Computed values

C$_{30}$H$_{16}$N$_9$ (space group #2), at 2 GPa by LDA → net spin moment 0.00 μB per atom